HSE06 on r2SCAN geometries gives an O atom (bonded to 3 In and 1 Zn; 2.60 Å from the defect) at interstitial H (charge -1; as H on metal; nearest metals Zn at 1.7 Å, Zn at 1.9 Å, In at 2.2 Å, Ga at 2.7 Å and Ga at 3.1 Å) in a-InGaZnO4 (cooling rate 3 K/ps) (remark: such values missed their lab check; a learned potential made the glass; usually not the lowest form at this charge; includes a lasting rearrangement of the glass) a ¹⁷O NMR quadrupolar coupling parameter C_Q of -2.63 MHz.